DFT results

Within r2SCAN+rVV10, initially bare GaAs(110), after adsorbing 6.7 HF per nm² (1.35 nm² cell) (remark: from a provisional projection) is found to have a mean ICOHP of the intact back bonds to As before the modification (surface Ga bonded to 1 F of the added atoms) of -5.45 eV and a mean ICOHP of the intact back bonds to As after the modification (surface Ga bonded to 1 F of the added atoms) of -5.10 eV.
the 4H polytype of SiC (P6₃mc) in which boron occupies 0.781% of the silicon sites (3.8×10²⁰ dopants per cm³) (ordered neutral h-site dopants, 4 C neighbors, undoped-host lattice (r2SCAN), site sym. 3m, w/o SOC) was studied in LAK on r2SCAN geometries (remark: not checked against measurements; another form is close in energy, and other methods may prefer it), where its Fermi level below the valence band edge equals 0.078 eV and its Fermi level below the conduction band edge equals 3.028 eV.
rock salt AlN with Zn on 8.33% of the cation sites and Hf on 8.33% of the cation sites (stress-free, one quasi-random Al40Zn4Hf4N48 cell) was studied in DFT (LDA) (remark: not checked against measurements), where its lattice constant a equals 4.093 Å.
Within transition-state theory on optB88-vdW//r2SCAN+rVV10, bis(ethylcyclopentadienyl)ruthenium adsorbed on a full inhibitor layer of butylphosphonic acid (bound by BuPO3H2 + OH* → PC4H10O3* + H2O; 4.5 per nm²) on hydroxylated (-111) surface of monoclinic ZrO2, with 4.5 bridging OH groups per nm² (1.33 nm² periodic slab model) (remark: not checked against measurements; the reference layer relaxed to a lower form; with estimated vibrations) is found to have a Arrhenius activation energy of molecular desorption (250 °C) of 0.98 eV, a log10 of the rate constant of molecular desorption in s⁻¹ (150 °C) of 6.6, a log10 of the rate constant of molecular desorption in s⁻¹ (250 °C) of 8.8 and a log10 of the rate constant of molecular desorption in s⁻¹ (350 °C) of 10.3.
the boron–gallium neutral-atom pair in isolation (lowest-energy state found, with respect to the isolated atoms) was studied in scalar-relativistic r2SCAN (remark: not checked against measurements), where its interaction energy (0.35 Å apart) equals 885.1 eV, its interaction energy (0.4 Å apart) equals 641.1 eV, its interaction energy (0.45 Å apart) equals 469.2 eV, its interaction energy (0.5 Å apart) equals 343.9 eV, its interaction energy (0.6 Å apart) equals 188.0 eV and its interaction energy (0.7 Å apart) equals 109.0 eV.
An ordered monolayer of the alcohol C4H10O (R-OH → RO* + ½ H2, R = butyl) on adsorbate-free Co(0001) surface (3.81 molecules per square nanometre, with 1 in the computational cell) was studied in optB88-vdW on rev-vdW-DF2 geometries (remark: not checked against measurements; uncertain by about 0.2 μB), where its change in the ferromagnetic slab's spin moment on coating equals 0.1 μB per molecule.
the gas-phase dissociative electron attachment e⁻ + AlH2(OtBu) → AlH2 + OtBu⁻ was studied in r2SCAN-D4//ωB97X-D3(BJ) (remark: not checked against measurements), where its thermochemical threshold energy at 0 K equals 3.03 eV.
Within rev-vdW-DF2, the reaction 6 RuSi(s) + Ru3(CO)12(g) → 6 SiO2(s) + 9 Ru(s) + 12 C(s) (remark: this method missed its lab check, putting depositions too far uphill) is found to have an electronic reaction energy of -27.59 eV, a reaction free energy with each gas at 1 bar (200 °C) of -24.07 eV, a reaction free energy with each gas at 1 bar (300 °C) of -23.39 eV and a reaction free energy with each gas at 1 bar (400 °C) of -22.70 eV.
Within ωB97X-D3(BJ), gaseous MoOBr⁻ (triplet, anion of: bromooxomolybdenum) (remark: a ground state's spin is unsure) is found to have a harmonic wavenumber (mode 1 of 3 in ascending order) of 116 cm-1, a harmonic wavenumber (mode 2 of 3 in ascending order) of 248 cm-1 and a harmonic wavenumber (mode 3 of 3 in ascending order) of 989 cm-1.
Sb on Al's site in GaAl7N8 (Cm) (an ordered alloy, on the 4b site with 4 N neighbours at a mean 1.89 Å) was studied in DD-RSH-CAM (remark: a charge may not be stable), where its emission width at 300 K (hole capture at charge +1) equals 0.74 eV.
Within binary-encounter-Bethe (BEB) theory on Hartree-Fock orbitals with an ωB97M-V threshold, gaseous Ir(SiH3)(CO)2 (name: dicarbonyl(silyl)iridium) (remark: not checked against measurements; Hartree-Fock's electronic state may differ from DFT's) is found to have an electron-impact ionization rate coefficient (Maxwellian electrons, kT = 2 eV) of 5.5e-16 m³/s, an electron-impact ionization rate coefficient (Maxwellian electrons, kT = 3 eV) of 3.9e-15 m³/s, an electron-impact ionization rate coefficient (Maxwellian electrons, kT = 5 eV) of 2.3e-14 m³/s and an electron-impact ionization rate coefficient (Maxwellian electrons, kT = 10 eV) of 1.1e-13 m³/s.
Within ωB97M-V//r2SCAN+rVV10, the reaction C4H7O2* + H* → C3H8 + CO2* at a full inhibitor layer of butanoic acid (bound by nPrCOOH + OH* → C4H7O2* + H2O; 3.4 per nm²) on OH-terminated amorphous SiO2 (4.1 OH nm⁻²) (1.45 nm² periodic slab model) (remark: r2SCAN+rVV10 missed its lab check on layers' densities and losses; a higher saddle may lie on the way; one patch of a glass that a learned potential made; the slab has a lower form) is found to have an activation barrier of 3.82 eV.
Within HISS, an O DB back-bonded to one Si near SiO2/Si(110), structure model 2 (3.6 Å into the a-SiO2 from interface 2) (remark: one site in one model; shallow levels aren't counted; a metastable neutral radical may be missing) is found to have a stable charge across the gap of Si of -1 e.
Within harmonic transition-state theory on RPBE//rev-vdW-DF2, the reaction SiI2* → SiI* + I* on Si-terminated TaSi2(10-12) is found to have a log10 of the forward rate constant in s⁻¹ (200 °C) of 12.3, a log10 of the forward rate constant in s⁻¹ (300 °C) of 12.3, a log10 of the forward rate constant in s⁻¹ (400 °C) of 12.4 and a log10 of the reaction probability per collision from the gas (300 °C) of 0.0.
Within r2SCAN+rVV10//rev-vdW-DF2, the reaction Ti(CH3CH(CH3)O)2* → Ti(CH3CH(CH3)O)(CH3C(CH3)O)* + H* on Si-terminated C49-TiSi2(021) (axes a < c < b) (remark: this method puts whole depositions too far uphill; the surface itself rearranges) is found to have a reaction energy (each species adsorbed separately) of -0.45 eV.
The reaction Si-Si + HF → Si-F + H-Si of one molecule with one Si-Si bond in Si-rich a-SiN:H with 13 at.% H (Si52N56H16 model) (at one 2.33 Å bond picked as typical, with the attacked Si bonded to 3 N and 1 Si, and the leaving Si to 2 N and 2 Si at angles of 102°, 111° and 134° to the bond, at the transition state) was studied in r2SCAN+rVV10 (remark: the glass is a bond-switching model; other bonds change too), where its Bader charge of the attacked Si equals 2.64 e, its Bader charge of the leaving Si equals 1.83 e, its Bader charge of the molecule's F equals -0.74 e and its Bader charge of the transferred H equals -0.65 e.